First-principles data

strontium iridium hydride Sr<sub>2</sub>IrH<sub>5</sub> in I4mm
functional: DFT (r2SCAN)
lattice constant a: 5.330 Å
lattice constant c: 7.838 Å
density: 5.556 g/cm³
mean distance to the nearest neighbour: 1.942 Å
measured: Sr2IrH5 (fluorite-type metal lattice, Fm-3m): density = 5.46 g/cm³

Nb-Co compound Nb<sub>2</sub>Co in P-3m1, biaxially strained by -3% in the (0001) plane
functional: DFT (PBEsol)
lattice constant a: 4.266 Å
lattice constant c: 5.567 Å
density: 9.263 g/cm³
mean distance to the nearest neighbour: 2.627 Å
shortest distance from Nb to its first shell of neighbours: 2.621 Å
longest distance from Nb to its first shell of neighbours: 3.151 Å

scandium zirconium phosphide ScZrP<sub>2</sub> in R-3m, -1.2% uniaxial deformation along [0001]
functional: DFT (r2SCAN)
lattice constant a: 3.755 Å
lattice constant c: 18.20 Å
density: 4.442 g/cm³
mean distance to the nearest neighbour: 2.644 Å
shortest distance from P to its first shell of neighbours: 2.642 Å
longest distance from P to its first shell of neighbours: 2.649 Å

indium aluminum nitride In<sub>2</sub>Al<sub>3</sub>N<sub>5</sub> in C2/m, biaxially strained by -1% in the (001) plane
functional: DFT (r2SCAN)
lattice constant a: 9.968 Å
lattice constant b: 3.011 Å
lattice constant c: 7.581 Å
density: 6.318 g/cm³
mean distance to the nearest neighbour: 2.054 Å
shortest distance from Al to its first shell of neighbours: 1.988 Å

scandium indium gallium nitride Sc<sub>4</sub>InGa<sub>2</sub>N<sub>7</sub> in R-3m, under an applied pressure of 4.5 GPa
functional: DFT (r2SCAN)
lattice constant a: 3.144 Å
lattice constant c: 53.22 Å
density: 5.819 g/cm³
mean distance to the nearest neighbour: 2.201 Å
mean distance from the Ga site to its 6 nearest neighbours: 2.164 Å

Y-W compound Y<sub>2</sub>W in I4/mmm, under an applied pressure of 2 GPa
functional: DFT (r2SCAN)
lattice constant a: 3.339 Å
lattice constant c: 13.76 Å
density: 7.829 g/cm³
mean distance to the nearest neighbour: 2.999 Å
shortest distance from Y to its first shell of neighbours: 2.999 Å
longest distance from Y to its first shell of neighbours: 2.999 Å

RbKSc<sub>2</sub>P<sub>2</sub>O in I4mm
functional: DFT (r2SCAN)
lattice constant a: 4.329 Å
lattice constant c: 17.10 Å
density: 3.031 g/cm³
mean distance to the nearest neighbour: 2.592 Å

rhombohedral LaGaO3 in R-3c, at 4.5 GPa
functional: hybrid DFT (HSE06)
lattice constant a: 5.492 Å
lattice constant c: 13.22 Å
density: 7.405 g/cm³
mean distance to the nearest neighbour: 2.049 Å
shortest distance from Ga to its first shell of neighbours: 1.962 Å
longest distance from Ga to its first shell of neighbours: 1.962 Å
measured: LaGaO3 (high-temperature, LaAlO3 type, R-3c) at ambient pressure: a = 5.579, c = 13.54 Å (high-temperature phase, hexagonal axes); LaGaO3 (perovskite, Pnma) at ambient pressure: density = 7.208 g/cm³ (from unit-cell volume)

Ac2SiBr2 in P-3m1
functional: rev-vdW-DF2
lattice constant a: 4.598 Å
lattice constant c: 9.807 Å
density: 5.937 g/cm³
mean distance to the nearest neighbour: 3.181 Å

Y-Cu-Ag-Au compound Y<sub>6</sub>Cu<sub>4</sub>AgAu in I4/mmm
functional: DFT (PBEsol)
lattice constant a: 4.915 Å
lattice constant c: 20.81 Å
density: 7.216 g/cm³
mean distance to the nearest neighbour: 2.984 Å

Ni-Ag-Cu-Ga compound Ni<sub>3</sub>AgCuGa<sub>3</sub> in Pmm2, under an applied pressure of 4 GPa
functional: DFT (r2SCAN)
lattice constant a: 2.708 Å
lattice constant b: 7.299 Å
lattice constant c: 5.122 Å
density: 9.131 g/cm³
mean distance to the nearest neighbour: 2.441 Å
shortest distance from Cu to its first shell of neighbours: 2.504 Å

post-perovskite MgGeO<sub>3</sub>, biaxially strained by +2% in the (100) plane
functional: DFT (r2SCAN)
lattice constant a: 2.799 Å
lattice constant b: 9.522 Å
lattice constant c: 7.070 Å
density: 5.108 g/cm³
mean distance to the nearest neighbour: 1.943 Å
shortest distance from Ge to its first shell of neighbours: 1.913 Å
measured: unstrained MgGeO3 (ilmenite, R-3): density = 4.97 g/cm³

Ir-Fe compound Ir<sub>5</sub>Fe in Pm, under an applied pressure of 4 GPa
functional: DFT (PBEsol)
remark: doubtful: a label or description may not fit the structure that was computed
lattice constant a: 2.698 Å
lattice constant b: 4.323 Å
lattice constant c: 7.094 Å

In<sub>3</sub>PAs<sub>2</sub> in Immm
functional: DFT (r2SCAN)
lattice constant a: 3.960 Å
lattice constant b: 5.629 Å
lattice constant c: 11.96 Å
density: 6.543 g/cm³
mean distance to the nearest neighbour: 2.781 Å

Ba2PbS3 in P-3m1, P-3m1 order with 33% unlike pairs
functional: hybrid DFT (HSE06)
lattice constant a: 4.435 Å
lattice constant c: 10.81 Å
density: 5.214 g/cm³
mean distance to the nearest neighbour: 3.112 Å

Ga<sub>4</sub>Al<sub>3</sub>InAs<sub>6</sub>Sb<sub>2</sub> in Cm, +2.4% uniaxial deformation along [100]
functional: hybrid DFT (HSE06)
lattice constant a: 14.67 Å
lattice constant b: 8.218 Å
lattice constant c: 8.282 Å
density: 4.778 g/cm³
mean distance to the nearest neighbour: 2.515 Å
shortest distance from Sb to its first shell of neighbours: 2.594 Å